We ran PET-OMAD-S (machine-learned potential) on Cu₆Pt [R-3] and found that its stiffness matrix element C44 is 38.80 GPa, its Poisson's ratio ν_H in the Hill approximation is 0.366, its longitudinal sound speed in the polycrystalline material is 4.433 km s⁻¹, its speed of sound (shear waves, polycrystal) is 2.039 km s⁻¹ and its Debye temperature from elastic wave velocities is 299.3 K.
We ran DFT-LDA on CMoTi [R3m] and found that its electronic density of states near the Fermi level (within about 0.2 eV) is 0.769 states/eV per atom and its average electron speed at the Fermi level is 2.544 10⁵ m/s.
We ran HSE06 hybrid DFT on I incorporated on the Br sublattice (I(Br)) (site 1 of 2) in AgBr₆Na₂Sb [R3] (substitution level 1/24) and found that its calculated largest E_g near the Fermi energy is 2.635 eV and its calculated energy gap between occupied and unoccupied states is 2.635 eV.
We ran r²SCAN+D3(BJ)+SOC on the (1 1 1) facet of Cu3Au-type InPt₃ (film 4.6 angstroms in thickness) (remark: doubtful) and found that its electronic density of states near the Fermi level (within about 0.2 eV) is 0.951 states/eV per atom.
When a neutral K vacancy (V(K)) (next to 3 As, 3 K and 3 Rb) in ordered Rb₀.₅K₂.₅As [P3m1] (24-atom supercell, referenced to the pure elements) is calculated with HSE06 hybrid DFT (remark: doubtful: it includes the strain energy of another functional's geometry), the formation energy E_f is 1.23 eV.
We ran rev-vdW-DF2 on AgCuGeTe₄Zn [I-4] and found that its electronic density of states near the Fermi level (within about 0.4 eV) is 0.217 states/eV per atom.
When a (001) film of YFe4Sn6 (about 9 Å thick (on the ordered crystal's own axes)) is calculated with AM05, the magnetic moment per atom is 0.58 Bohr magnetons per atom.
We ran PET-OMat-S (machine-learned potential) on Al₄Au₃Ga₂La₃ [Cm] and found that its enthalpy of formation is -0.63 eV atom⁻¹.
When the (1 1 1) facet of Rh₃W [Pm-3m] (film 11.0 angstroms in thickness) is calculated with DFT (PBEsol), the E_vac − E_F is 5.28 eV.
When ordered Ta₂Te₂.₅Se₀.₅ [Pm] is calculated with DFT (PBEsol), the density is 10.48 g/cm³, the nearest-neighbor distance averaged over all atoms is 2.703 angstrom, the a is 6.877 angstrom, the unit-cell edge length b is 3.537 angstrom, the c lattice constant is 9.679 angstrom and the conventional unit cell angle β is 104.2 °.
We ran r²SCAN+rVV10 on the (0001) facet of Ga₈MgNi₆ [R-3] (film 9.6 angstroms in thickness) and found that its E_vac − E_F is 4.66 eV.
When the (0 0 1) facet of NbRh [P2₁/m] (film 9.7 angstroms in thickness) is calculated with GAM, the E_vac − E_F is 3.94 eV.
When a neutral Ti vacancy (Vac(Ti)) (site 2 of 4) in C₃N₃Ti₄V₂ [P4mm] (48-atom supercell, referenced to the pure elements) is calculated with TM (remark: doubtful: it includes the strain energy of another functional's geometry), the formation energy E_f is 6.49 eV.
When the (10-10) facet of CoIr [P-3m1] (film 6.9 angstroms in thickness) is calculated with DFT (PBEsol), the nearest-neighbor distance averaged over all atoms is 2.459 angstrom, the z_max − z_min of the slab's atomic positions is 5.141 angstrom and the shortest interatomic contact is 2.378 angstrom.
We ran DFT (PBEsol) on the (0 0 1) facet of Au₆GaMg₅ [Immm] (film 20.8 angstroms in thickness) and found that its E_surf is 0.98 J/m^2.
We ran DFT-LDA on the (11-20) facet of KPPb [P6₃mc] (film 8.3 angstroms in thickness) and found that its conduction band minimum below the vacuum level is 2.90 eV.